Within MACE-MPA-0 (machine-learned potential), Al$_{3}$GaPAs$_{2}$Sb (Cm, no. 8) is found to have a VRH shear modulus G of 32.19 GPa, a Hill Young's modulus E$_{H}$ of 83.95 GPa, a highest phonon frequency at q = 0 for the cell used in the calculation of 371.1 cm^-1 and a ΔH$_{mix}$ relative to Ga$_{4}$PAs$_{2}$Sb (Cm) and Al$_{4}$PAs$_{2}$Sb (Cm) of 2.805 meV per atom.

CdZnGe$_{2}$O$_{6}$ (R3, no. 146) was studied in MACE-MPA-0 (machine-learned potential), where its VRH shear modulus G equals 43.08 GPa, its Hill Young's modulus E$_{H}$ equals 108.5 GPa, its C11 equals 276.8 GPa, its C12 equals 120.2 GPa, its C13 equals 25.76 GPa and its C33 equals 47.52 GPa.

Within PET-OMat-S (machine-learned potential), V3IrO8 (P2/m) (remark: doubtful: it relaxed to a cell whose proportions differ from the given one's by over 8%) is found to have a VRH shear modulus G of 103.7 GPa, a Hill Young's modulus E$_{H}$ of 269.3 GPa and a highest phonon frequency at q = 0 for the cell used in the calculation of 803.5 cm^-1.

Within SCAN, SnSi (F-43m) is found to have a VRH shear modulus G of 42.09 GPa, a Hill Young's modulus E$_{H}$ of 103.7 GPa, a Hill-averaged Poisson ratio of 0.232, a v$_{L}$ (polycrystal) of 5.192 km/s, an aggregate shear-wave velocity V$_{S}$ of 3.068 km/s and an elastic Debye temperature θ$_{D}$ of 336.3 K.

chalcopyrite CuInTe$_{2}$ was studied in DFT-PBEsol, where its VRH shear modulus G equals 20.71 GPa, its Hill Young's modulus E$_{H}$ equals 54.66 GPa, its C11 equals 68.11 GPa, its C12 equals 42.80 GPa, its C13 equals 41.47 GPa and its C33 equals 67.18 GPa. Experiment gives it a Young's modulus of 64 GPa (chalcopyrite, ultrasound).

NaTiNBr (R3m) was studied in MACE-MPA-0 (machine-learned potential), where its VRH shear modulus G equals 35.26 GPa, its Hill Young's modulus E$_{H}$ equals 88.46 GPa, its C11 equals 134.5 GPa, its C12 equals 48.04 GPa, its C13 equals 23.87 GPa and its C33 equals 94.55 GPa.

Within EAM (force field), CoPtNi (Imm2, no. 44) is found to have a VRH shear modulus G of 56.78 GPa and a Hill Young's modulus E$_{H}$ of 155.9 GPa.

Within PET-OMat-S+D3(BJ) (machine-learned potential), PbHgTe$_{2}$ (R3m, no. 160) is found to have a VRH shear modulus G of 7.25 GPa, a Hill Young's modulus E$_{H}$ of 19.37 GPa, a C11 of 35.32 GPa, a C12 of 14.98 GPa, a C13 of 12.60 GPa and a C33 of 28.47 GPa.

Within PET-OMat-S (machine-learned potential), SiGe7 (P-43m) is found to have a VRH shear modulus G of 44.98 GPa, a Hill Young's modulus E$_{H}$ of 107.3 GPa, an enthalpy of mixing ΔH$_{mix}$ with respect to pure Fd-3m silicon and Fd-3m germanium of 9.880 meV per atom, a Hill-averaged Poisson ratio of 0.193, a hardness (Vickers, empirical estimate) of 6.793 GPa and a v$_{L}$ (polycrystal) of 4.984 km/s.

Within DFT-PBEsol, AlIn$_{5}$As$_{6}$ (Cm, no. 8) (remark: doubtful) is found to have a VRH shear modulus G of 24.16 GPa, a Hill Young's modulus E$_{H}$ of 63.50 GPa, a Hill-averaged Poisson ratio of 0.314, a hardness (Vickers, empirical estimate) of 3.648 GPa, a v$_{L}$ (polycrystal) of 4.087 km/s and an aggregate shear-wave velocity V$_{S}$ of 2.127 km/s.

Within PET-OMat-S (machine-learned potential), HgZnTe$_{2}$ (P-4m2, no. 115) is found to have a VRH shear modulus G of 17.09 GPa, a Hill Young's modulus E$_{H}$ of 44.42 GPa, a C11 of 63.69 GPa, a C12 of 16.92 GPa, a C13 of 30.41 GPa and a C33 of 50.20 GPa.

Within MACE-MPA-0 (machine-learned potential), Al$_{4}$As$_{3}$P (P-43m, no. 215) is found to have a VRH shear modulus G of 38.31 GPa, a Hill Young's modulus E$_{H}$ of 100.4 GPa, a highest phonon frequency at q = 0 for the cell used in the calculation of 368.6 cm^-1, a ΔH$_{mix}$ relative to AlAs (F-43m) and AlP (F-43m) of 5.779 meV per atom, a Hill-averaged Poisson ratio of 0.311 and a hardness (Vickers, empirical estimate) of 5.785 GPa.

Si$_{2}$SnGe (P-4m2, no. 115) was studied in DFT-r2SCAN, where its VRH shear modulus G equals 50.34 GPa, its Hill Young's modulus E$_{H}$ equals 122.8 GPa, its ΔH$_{mix}$ relative to SiSn (F-43m) and SiGe (F-43m) equals 41.08 meV per atom, its Hill-averaged Poisson ratio equals 0.220, its v$_{L}$ (polycrystal) equals 5.760 km/s and its aggregate shear-wave velocity V$_{S}$ equals 3.451 km/s.

IrNiSi (P-62m) was studied in PET-OMat-S (machine-learned potential), where its VRH shear modulus G equals 75.42 GPa, its Hill Young's modulus E$_{H}$ equals 204.7 GPa, its C11 equals 312.2 GPa, its C12 equals 199.1 GPa, its C13 equals 198.6 GPa and its C33 equals 329.5 GPa.

Within SevenNet-0 (machine-learned potential), Zn$_{4}$S$_{3}$O (P-43m, no. 215) is found to have a VRH shear modulus G of 29.28 GPa, a Hill Young's modulus E$_{H}$ of 77.11 GPa, a ΔH$_{mix}$ relative to ZnO (F-43m) and ZnS (F-43m) of 82.02 meV per atom, a Hill-averaged Poisson ratio of 0.317, a v$_{L}$ (polycrystal) of 5.035 km/s and an aggregate shear-wave velocity V$_{S}$ of 2.607 km/s.

YAlIn2 (P4/mmm) was studied in PET-MAD-S 1.6 (machine-learned potential), where its VRH shear modulus G equals 38.17 GPa, its Hill Young's modulus E$_{H}$ equals 94.82 GPa, its ΔH$_{mix}$ relative to YAl$_{3}$ (Pm-3m) and YIn$_{3}$ (Pm-3m) equals 31.62 meV per atom, its Hill-averaged Poisson ratio equals 0.242, its v$_{L}$ (polycrystal) equals 4.207 km/s and its aggregate shear-wave velocity V$_{S}$ equals 2.454 km/s.

Within PET-MAD-S 1.6 (machine-learned potential), CuAlW$_{2}$O$_{8}$ (C2/c, no. 15) is found to have a VRH shear modulus G of 63.12 GPa, a Hill Young's modulus E$_{H}$ of 167.8 GPa, a highest phonon frequency at q = 0 for the cell used in the calculation of 848.5 cm^-1, a Hill-averaged Poisson ratio of 0.330, a v$_{L}$ (polycrystal) of 5.645 km/s and an aggregate shear-wave velocity V$_{S}$ of 2.846 km/s.

Hg2ZnCdTe4 (I-42m) was studied in DFT-PBEsol (remark: doubtful), where its VRH shear modulus G equals 13.39 GPa, its Hill Young's modulus E$_{H}$ equals 36.40 GPa, its Hill-averaged Poisson ratio equals 0.359, its v$_{L}$ (polycrystal) equals 2.970 km/s, its aggregate shear-wave velocity V$_{S}$ equals 1.392 km/s and its elastic Debye temperature θ$_{D}$ equals 145.8 K.

In$_{3}$Al$_{2}$P$_{3}$As$_{2}$ (Cm, no. 8) was studied in PET-OMat-S (machine-learned potential), where its VRH shear modulus G equals 33.65 GPa and its Hill Young's modulus E$_{H}$ equals 85.45 GPa.

Within SevenNet-l3i5 (machine-learned potential), AlIn$_{2}$GaO$_{6}$ (R3, no. 146) is found to have a VRH shear modulus G of 77.76 GPa, a Hill Young's modulus E$_{H}$ of 201.1 GPa, a C11 of 317.3 GPa, a C12 of 143.7 GPa, a C13 of 86.19 GPa and a C33 of 228.5 GPa.

Within MACE-MPA-0 (machine-learned potential), Fe$_{2}$CoNi (I-4m2, no. 119) is found to have a VRH shear modulus G of 40.63 GPa, a Hill Young's modulus E$_{H}$ of 112.9 GPa, a C11 of 186.2 GPa, a C12 of 185.6 GPa, a C13 of 136.9 GPa and a C33 of 234.4 GPa.

Within GFN1-xTB (tight binding), GaAl2AsP2 (Imm2) is found to have a VRH shear modulus G of 35.65 GPa, a Hill Young's modulus E$_{H}$ of 90.90 GPa and a ΔH$_{mix}$ relative to GaAl$_{2}$P$_{3}$ (Imm2) and GaAl$_{2}$As$_{3}$ (Imm2) of -25.14 meV per atom.

Ag6AsPS6 (R3) was studied in PET-OMat-S (machine-learned potential) (remark: doubtful: it relaxed to a cell whose proportions differ from the given one's by over 8%), where its VRH shear modulus G equals 5.93 GPa, its Hill Young's modulus E$_{H}$ equals 16.51 GPa, its highest phonon frequency at q = 0 for the cell used in the calculation equals 418.1 cm^-1, its ΔH$_{mix}$ relative to Ag$_{3}$AsS$_{3}$ (R3c) and Ag$_{3}$PS$_{3}$ (R3c) equals -0.256 meV per atom, its Hill-averaged Poisson ratio equals 0.391 and its v$_{L}$ (polycrystal) equals 2.572 km/s.

Within DFT-PBEsol, double perovskite LiLa$_{2}$TaO$_{6}$ is found to have a VRH shear modulus G of 55.61 GPa and a Hill Young's modulus E$_{H}$ of 141.6 GPa.

Si$_{3}$GeSn$_{2}$ (Imm2, no. 44) was studied in MACE-MPA-0 (machine-learned potential), where its VRH shear modulus G equals 24.90 GPa, its Hill Young's modulus E$_{H}$ equals 66.15 GPa, its Hill-averaged Poisson ratio equals 0.328, its hardness (Vickers, empirical estimate) equals 3.761 GPa, its v$_{L}$ (polycrystal) equals 4.752 km/s and its aggregate shear-wave velocity V$_{S}$ equals 2.403 km/s.

Zn$_{5}$S$_{2}$SeTe$_{2}$ (Imm2, no. 44) was studied in PET-OMat-S+D3(BJ) (machine-learned potential), where its VRH shear modulus G equals 26.43 GPa and its Hill Young's modulus E$_{H}$ equals 69.18 GPa.

Cd$_{2}$In$_{3}$AlO$_{8}$ (R-3m, no. 166) was studied in MACE-MPA-0 (machine-learned potential), where its VRH shear modulus G equals 49.40 GPa, its Hill Young's modulus E$_{H}$ equals 131.8 GPa, its C11 equals 215.0 GPa, its C12 equals 106.2 GPa, its C13 equals 84.02 GPa and its C33 equals 217.4 GPa.

InGa4P2As3 (R3m) was studied in GFN1-xTB (tight binding), where its VRH shear modulus G equals 28.88 GPa, its Hill Young's modulus E$_{H}$ equals 75.11 GPa, its C11 equals 105.9 GPa, its C12 equals 42.12 GPa, its C13 equals 36.54 GPa and its C33 equals 122.1 GPa.

Si$_{3}$Ge (P-4m2, no. 115) was studied in PET-OMAD-S (machine-learned potential), where its VRH shear modulus G equals 48.14 GPa, its Hill Young's modulus E$_{H}$ equals 120.8 GPa, its enthalpy of mixing ΔH$_{mix}$ with respect to pure Fd-3m silicon and Fd-3m germanium equals 7.324 meV per atom, its Hill-averaged Poisson ratio equals 0.255, its v$_{L}$ (polycrystal) equals 6.804 km/s and its aggregate shear-wave velocity V$_{S}$ equals 3.902 km/s.

Within PET-OMAD-S (machine-learned potential), In$_{4}$Ga$_{2}$Al$_{2}$Sb$_{3}$As$_{5}$ (Cm, no. 8) is found to have a VRH shear modulus G of 25.89 GPa, a Hill Young's modulus E$_{H}$ of 66.71 GPa, a highest phonon frequency at q = 0 for the cell used in the calculation of 332.6 cm^-1, a ΔH$_{mix}$ relative to In$_{2}$GaAlSb$_{4}$ (R3m) and In$_{2}$GaAlAs$_{4}$ (R3m) of 10.99 meV per atom, a Hill-averaged Poisson ratio of 0.288 and a hardness (Vickers, empirical estimate) of 3.910 GPa.

Within PET-MAD-S 1.6 (machine-learned potential), ZnCd$_{4}$S$_{4}$Se (Cm, no. 8) is found to have a VRH shear modulus G of 18.04 GPa, a Hill Young's modulus E$_{H}$ of 49.19 GPa, a highest phonon frequency at q = 0 for the cell used in the calculation of 306.0 cm^-1, a ΔH$_{mix}$ relative to Cd$_{5}$S$_{4}$Se (Imm2) and Zn$_{5}$S$_{4}$Se (Imm2) of 8.924 meV per atom, a Hill-averaged Poisson ratio of 0.363 and a v$_{L}$ (polycrystal) of 4.165 km/s.

Within MACE-MPA-0 (machine-learned potential), CoRu2Ni2Si10 (Imm2) is found to have a VRH shear modulus G of 28.66 GPa, a Hill Young's modulus E$_{H}$ of 81.37 GPa, a highest phonon frequency at q = 0 for the cell used in the calculation of 377.9 cm^-1, a Hill-averaged Poisson ratio of 0.420, a v$_{L}$ (polycrystal) of 6.319 km/s and an aggregate shear-wave velocity V$_{S}$ of 2.351 km/s.